a-In–Ga–Zn–O with cation ratio In:Ga:Zn = 5:1:3, Zn atom (bonded to 4 O; 3.13 Å from the defect) at interstitial H (charge +1; as a hydroxyl; nearest metals Ga at 2.4 Å, Zn at 2.5 Å, Zn at 2.6 Å, Zn at 3.1 Å and Ga at 3.2 Å); r²SCAN (remark: not checked against measurements; a learned potential made the glass; includes a lasting rearrangement of the glass; without the cell's charged background, about 0.2 eV higher per unit of positive charge; with the core hole its sign may differ); initial-state contribution to the Zn 1s binding energy shift from the average over Zn atoms in the defect-free film 0.46 eV; initial-state ΔBE(Zn 1s) vs. the same atom without the defect -0.10 eV
the gas-phase dissociation As2H4⁻ → AsH2AsH + H⁻, parent molecule: diarsane; ωB97M-V//ωB97X-D3(BJ) (remark: not checked against measurements); dissociation energy at 0 K 2.32 eV
O-deficient site (V_O) with added N close to the a-Al2O3/a-InGa3Zn2O8 interface, 1.2 Å into the a-Al2O3 from interface 1; HSE06 (remark: one site in one model; the glass itself may hold the carrier; this method missed its lab check); ε(+1/0) − E_VBM, a-InGa3Zn2O8 1.95 eV; ε(0/-1) − E_VBM, a-InGa3Zn2O8 1.99 eV
pair of neutral Al and P atoms in vacuum, vs. E_cm, classical scattering on the repulsive part of V(r), lowest state found; scalar-relativistic PBE0 (remark: not checked against measurements); elastic momentum-transfer cross section Q_m at 100 eV 2.73 Å²; elastic momentum-transfer cross section Q_m at 300 eV 1.45 Å²; elastic momentum-transfer cross section Q_m at 1000 eV 0.673 Å²; elastic momentum-transfer cross section Q_m at 3000 eV 0.266 Å²
a-In–Ga–Zn–O with cation ratio In:Ga:Zn = 3:1:1, Ga atom (bonded to 4 O at 1.84 to 1.90 Å), quenched structure 2, no defects; r²SCAN (remark: such values missed their lab check; a learned potential made the glass); nuclear quadrupole coupling constant C_Q of ⁷¹Ga -13.6 MHz; quadrupole asymmetry parameter η 0.51
gaseous Ga(NEtMe)3, name: tris(ethylmethylamido)gallium; binary-encounter-Bethe (BEB) theory on Hartree-Fock orbitals with an ωB97M-V threshold (remark: not checked against measurements); peak total electron-impact ionisation cross-section 33.4 Å²; incident electron energy at maximum ionization cross section 77 eV
(10-14) CoCl2, reaction CoI* + Cl* + HI(g) → CoI2* + HCl(g) at a top Co atom (originally bonded to 5 Cl), 1.49 nm^2 surface supercell; rev-vdW-DF2//r2SCAN+rVV10 (remark: not checked against measurements); reaction energy of the ligand's uptake -0.25 eV
dissociative (e,2e) reaction of gas-phase AlF(NH2) leading to neutral Al(NH2) and the F⁺ ion; r2SCAN-D4//ωB97X-D3(BJ) (remark: not checked against measurements); 0 K thermochemical limit for the reaction 22.70 eV
rearranged form of α-cristobalite SiO2(101) with NH2, after replacing 2.5 NH2 per nm² by Cl, reaction NH2(surface) + HCl(g) → Cl(surface) + NH3(g), 1.63 nm^2 surface supercell; RPBE//r2SCAN+rVV10 (remark: not checked against measurements; the surface is metastable, as it has a lower form); mean differential reaction energy over the range from zero to this coverage -0.36 eV; avg. reaction energy, initial coverage 1.2 nm⁻², final coverage as stated -0.32 eV
protonolysis reaction SiCl(CH3)3(g) + N2H4(g) → Si(CH3)3(NHNH2)(g) + HCl(g); r2SCAN-D4//ωB97X-D3(BJ); heat of reaction ΔH at 298 K 55.4 kJ mol⁻¹
amorphous InGaZnO4 (cooled at 3 K/ps), Ga atom (bonded to 4 O at 1.83 to 1.88 Å) (the lower in coupling of 2 such), defect-free, quenched sample 7; HSE06 on r2SCAN geometries (remark: such values missed their lab check; a learned potential made the glass); nuclear quadrupole coupling constant C_Q of ⁷¹Ga -6.4 MHz
wurtzite gallium nitride (space group P63mc), N-Ge pair (N_{i}–Ge_{Ga}), charge 0, Cs symmetry, local vibrational mode: the highest of 5, mainly a stretch of N-N; r²SCAN; change in harmonic vibrational frequency on ¹⁵N labelling of the ¹⁴N atom of the defect -15.5 cm-1; ¹⁴N → ¹⁵N isotope shift of the harmonic frequency for an N atom 1.43 Å from the defect N atom -20.7 cm-1
hydrolytic cleavage of Si–H by liquid water in the Si(GeH3)(OH)2–H cluster representing SiGe, associative mechanism, in pure water, 3 extra water molecules treated explicitly; ωB97M-V/C-PCM//B3LYP-D4 (remark: this method missed its lab check); Gibbs free energy barrier at 25 °C (largest rise from the reactants or any preceding minimum) 102.1 kJ mol⁻¹; base-10 logarithm of the per-bond Eyring rate (s⁻¹) in neat water at 25 °C -5.1
cubic Al (aluminum) (space group Fm-3m), Ge_Al at the 1/2⟨110⟩ edge dislocation, dislocation with b = 1/2⟨110⟩ lying along ⟨112⟩ in the (111) slip plane, defect–image distance 9.8 Å along the line; PBEsol; distance between Ge and its closest neighboring atom at the core 2.75 Å; Löwdin atomic charge of Ge at the dislocation core -0.08 e; distance r from the core center, most stable site 2.7 Å; excess Voronoi volume of the lowest-energy site, evaluated in the undecorated dislocation core 7.9 %
clean NiAl(110), reaction [C6H6N]* + HfCl4 → Cl* + [C6H6N]HfCl3 at a full inhibitor layer of aniline (bound by aniline → C6H6N* + ½ H2; 4.3 per nm²), 10 Pa gas pressure, 0.92 nm² cell; transition-state theory on r2SCAN+rVV10 (remark: not checked against measurements; a lower path may exist; from a constrained structure, not a true saddle; with estimated vibrations); lg(r_net / s⁻¹) per site, competing pathways excluded, T = 150 °C -18.9; lg(r_net / s⁻¹) per site, competing pathways excluded, T = 250 °C -15.3; lg(r_net / s⁻¹) per site, competing pathways excluded, T = 350 °C -12.9
clean copper (111) surface, AlCl3 adsorbed, 10 Pa gas pressure, 0.88 nm² cell; transition-state theory on optB88-vdW//r2SCAN+rVV10 (remark: not checked against measurements); log10(equilibrium coverage) of the molecularly adsorbed species at 250 °C, as a fraction of sites and with reactions neglected -0.5
orthorhombic Ni2Si (dinickel silicide) (space group Pnma), (102)-oriented surface, outer planes as cut: Ni/Si/Si/Si at depths of 0.0/0.2/0.3/0.4 Å, axes: 5.0 × 3.7 × 7.0 Å; r2SCAN+rVV10//rev-vdW-DF2 (remark: not checked against measurements); surface energy (at mid-range chemical potentials) 2.35 J m-2
sapphire (alumina), C at an interstitial site (C_{i}), μ_tot(q = 0) = 0 μB, μ_tot(q = -1) = 1 μB; HSE06; configuration coordinate displacement ΔQ for the 0/-1 transition 2.32 amu^½ Å; ΔR_max between charge states 0 and -1 0.31 Å
cubic CoSi2 (cobalt disilicide) (space group Fm-3m); PBEsol + defect scattering theory (remark: not checked against measurements); residual resistivity per at.% excess Co (dilute limit, Co interstitials as the compensating defect) 7.95 μΩ cm; ρ_0 per at.% excess Si (dilute limit, Si_Co antisites) 7.26 μΩ cm
reaction Ti(N(CH3)2)2(C2H5)Cl* → Ti(N(CH3)2)2Cl* + C2H5* on Al-terminated Al3Ti(110); rev-vdW-DF2 (remark: this method missed its lab check); activation energy (E_a) relative to the adsorbed reactant state 0.68 eV
adsorbate-free Ru(0001), Cl atom (in Cl3Ti; bonded to Ti, and to Ru of the surface; one of 2 alike) of the adsorbed product of the step TiCl4 → TiCl3* + Cl*, adsorption density 0.99 nm⁻²; r2SCAN+rVV10 (remark: the product may have lower forms); chlorine–titanium bond length 2.34 Å; adsorbate–surface Cl–Ru bond length 2.64 Å; z coordinate relative to the highest non-hydrogen atom of the slab without adsorbate 2.6 Å
diamond cubic silicon (space group Fd-3m), Y at an interstitial site (Y_{i}), charge +2, spin 1/2, about C3v symmetry, nucleus: Y with 10 Si at 2.55 to 2.87 Å, part of the defect and with the most spin; PBEsol on HSE06 geometries (remark: hardly checked against measurements for such a metal; the orbital term is left out, and may be large; the isotropic part lacks core polarization); ⁸⁹Y isotropic hyperfine coupling constant -0.03 MHz; anisotropic ⁸⁹Y hyperfine parameter b (A∥ = a + 2b) -1.38 MHz
hydroxylated m-HfO2(-111) surface (OH coverage: 2.3 nm⁻² terminal, 2.3 nm⁻² bridging), band of the Hf-O stretch of OH bonded to Hf (one mode per cell) at the reacting site before the step O-H* + WF6 → O-WF5* + HF, supercell cross-section 1.3 nm²; r2SCAN+rVV10; avg. bond length (stretching bonds) 2.037 Å; Cartesian IFC between the bonded atoms in the bond direction 12.6 eV/Å²
gas-phase ligand exchange between PtCl2(CO)2 and Zn(C2H5)2 to form Pt(C2H5)Cl(CO)2 and Zn(C2H5)Cl; r2SCAN-D4//ωB97X-D3(BJ) (remark: not checked against measurements); heat of reaction ΔH at 298 K -107.3 kJ mol⁻¹